1. NbB3 (C2/c, monoclinic), W dopant on a Nb site, dopant: W, 25%: rev-vdW-DF2 density of states within about 0.4 eV of the Fermi energy 0.262 states/eV per atom